* zinc(II) oxide (ZnO), aluminum-on-zinc substitution next to a zinc vacancy, charge 0, spin 1/2, about C1 symmetry, nucleus: Zn with 4 O at 1.94 to 2.00 Å, 2.0 Å from the atom with the most spin: HSE06 C_Q(⁶⁷Zn) 17.8 MHz, quadrupolar asymmetry parameter η_Q 0.37, spin density integrated over the atom's Voronoi cell 0.005 electrons, l = 0 projected spin population in the atom's PAW sphere -0.005 electrons, p-orbital spin population in the atom's PAW sphere -0.006 electrons, d-orbital spin population in the atom's PAW sphere 0.016 electrons